First-principles data

PBE run on rhombohedral GaAl₃P₂As₂ (R3m) finished: crystallographic density Dx = 3.391 g/cm^3, nearest-neighbor distance averaged over all atoms = 2.409 Å, a = 3.977 Å, c-axis lattice parameter = 38.87 Å, mean interatomic distance between aluminum and its 4 nearest neighbouring atoms = 2.433 Å, mean interatomic distance between gallium and its 4 nearest neighbouring atoms = 2.436 Å
HSE06@PBE run on tetragonal Ge₂CO₂ (I4̄m2) finished: calculated widest band gap in the vicinity of the Fermi level = 2.746 eV, calculated HOMO-LUMO energy gap ΔEHL = 2.746 eV
r²SCAN run on tetragonal NiCoSi₄ (I4₁/amd), (110)-oriented surface, d_slab = 5.7 Å finished: density of states N(E) averaged over approximately EF ± 0.2 eV = 0.549 states/eV per atom
B3LYP run on In3Ga2P3As2 (Cm) finished: calculated Eg = 1.1 eV